Simulation summary

Compound; System; Functional; Remark; Result
gaseous MoF5; name: molybdenum pentafluoride; binary-encounter-Bethe (BEB) theory on G0W0 levels//ωB97X-D3(BJ); not checked against measurements; "total electron ionization (EI) cross-section maximum 9.94 Å²; energy of the electron-impact ionisation cross-section maximum 116 eV"
gaseous Ti(OMe)2; name: dimethoxotitanium; binary-encounter-Bethe (BEB) theory on G0W0 levels//ωB97X-D3(BJ); not checked against measurements; "total electron ionization (EI) cross-section maximum 14.5 Å²; energy of the electron-impact ionisation cross-section maximum 80 eV"
gaseous Ge(Me-amd)2; name: bis(N,N'-dimethylacetamidinato)germanium; binary-encounter-Bethe (BEB) theory on G0W0 levels//ωB97X-D3(BJ); this method missed its lab check; total electron ionization (EI) cross-section maximum 37.0 Å²
gaseous C2F4; name: tetrafluoroethylene; binary-encounter-Bethe (BEB) theory on G0W0 levels//ωB97X-D3(BJ); this method missed its lab check; total electron ionization (EI) cross-section maximum 7.78 Å²
gaseous InCl(NH2)2; name: diamidochloroindium; binary-encounter-Bethe (BEB) theory on G0W0 levels//ωB97X-D3(BJ); this method missed its lab check; total electron ionization (EI) cross-section maximum 13.3 Å²
gaseous CoCp(NMe3); name: (cyclopentadienyl)(trimethylamine)cobalt; binary-encounter-Bethe (BEB) theory on G0W0 levels//ωB97X-D3(BJ); not checked against measurements; "total electron ionization (EI) cross-section maximum 30.0 Å²; energy of the electron-impact ionisation cross-section maximum 78 eV"
gaseous SnF2I; name: difluoroiodotin; binary-encounter-Bethe (BEB) theory on Hartree-Fock orbitals with an ωB97M-V threshold; this method missed its lab check; total electron ionization (EI) cross-section maximum 9.47 Å²
gaseous Au(PH3); name: (phosphine)gold; binary-encounter-Bethe (BEB) theory on G0W0 levels//ωB97X-D3(BJ); not checked against measurements; "total electron ionization (EI) cross-section maximum 12.6 Å²; energy of the electron-impact ionisation cross-section maximum 64 eV"
gaseous P(SiH3)2; name: bis(silyl)phosphorus; binary-encounter-Bethe (BEB) theory on G0W0 levels//ωB97X-D3(BJ); this method missed its lab check; total electron ionization (EI) cross-section maximum 13.5 Å²
gaseous AsFBr2; name: dibromofluoroarsine; binary-encounter-Bethe (BEB) theory on G0W0 levels//ωB97X-D3(BJ); this method missed its lab check; total electron ionization (EI) cross-section maximum 12.7 Å²
gaseous SrH; name: strontium monohydride; binary-encounter-Bethe (BEB) theory on Hartree-Fock orbitals with an ωB97M-V threshold; this method missed its lab check; total electron ionization (EI) cross-section maximum 7.83 Å²
gaseous SbCl2(SH); name: dichloro(sulfanyl)antimony; binary-encounter-Bethe (BEB) theory on Hartree-Fock orbitals with an ωB97M-V threshold; this method missed its lab check; total electron ionization (EI) cross-section maximum 14.1 Å²
gaseous GeMe(SiH3); name: methyl(silyl)germanium; binary-encounter-Bethe (BEB) theory on G0W0 levels//ωB97X-D3(BJ); this method missed its lab check; total electron ionization (EI) cross-section maximum 12.5 Å²
gaseous RhH(PF3); name: hydrido(trifluorophosphine)rhodium; binary-encounter-Bethe (BEB) theory on G0W0 levels//ωB97X-D3(BJ); not checked against measurements; "total electron ionization (EI) cross-section maximum 13.7 Å²; energy of the electron-impact ionisation cross-section maximum 88 eV"
gaseous Zn(dmae); name: (2-dimethylaminoethoxo)zinc; binary-encounter-Bethe (BEB) theory on Hartree-Fock orbitals with an ωB97M-V threshold; this method missed its lab check; total electron ionization (EI) cross-section maximum 16.4 Å²
gaseous ReOF4; name: tetrafluorooxorhenium; binary-encounter-Bethe (BEB) theory on G0W0 levels//ωB97X-D3(BJ); not checked against measurements; "total electron ionization (EI) cross-section maximum 10.2 Å²; energy of the electron-impact ionisation cross-section maximum 112 eV"
gaseous AlOBr; name: bromooxoaluminium; binary-encounter-Bethe (BEB) theory on G0W0 levels//ωB97X-D3(BJ); this method missed its lab check; total electron ionization (EI) cross-section maximum 8.73 Å²
gaseous Al(SiH3)Cl; name: chloro(silyl)aluminium; binary-encounter-Bethe (BEB) theory on G0W0 levels//ωB97X-D3(BJ); this method missed its lab check; total electron ionization (EI) cross-section maximum 11.9 Å²
gaseous MoF5(OH); name: pentafluoro(hydroxo)molybdenum; binary-encounter-Bethe (BEB) theory on G0W0 levels//ωB97X-D3(BJ); not checked against measurements; "total electron ionization (EI) cross-section maximum 11.8 Å²; energy of the electron-impact ionisation cross-section maximum 114 eV"
gaseous YCl3(C2H4); name: trichloro(ethylene)yttrium; binary-encounter-Bethe (BEB) theory on G0W0 levels//ωB97X-D3(BJ); not checked against measurements; "total electron ionization (EI) cross-section maximum 19.8 Å²; energy of the electron-impact ionisation cross-section maximum 69 eV"
gaseous BMe3(NCMe); name: (acetonitrile)trimethylboron; binary-encounter-Bethe (BEB) theory on G0W0 levels//ωB97X-D3(BJ); this method missed its lab check; total electron ionization (EI) cross-section maximum 19.4 Å²
gaseous Nb(NtBu)Br2; name: dibromo(tert-butylimido)niobium; binary-encounter-Bethe (BEB) theory on G0W0 levels//ωB97X-D3(BJ); not checked against measurements; "total electron ionization (EI) cross-section maximum 27.2 Å²; energy of the electron-impact ionisation cross-section maximum 68 eV"
gaseous GaH3(thf); name: trihydrido(tetrahydrofuran)gallium; binary-encounter-Bethe (BEB) theory on G0W0 levels//ωB97X-D3(BJ); this method missed its lab check; total electron ionization (EI) cross-section maximum 16.6 Å²
gaseous AsCl2(NHtBu); name: (tert-butylamino)dichloroarsine; binary-encounter-Bethe (BEB) theory on Hartree-Fock orbitals with an ωB97M-V threshold; this method missed its lab check; total electron ionization (EI) cross-section maximum 21.8 Å²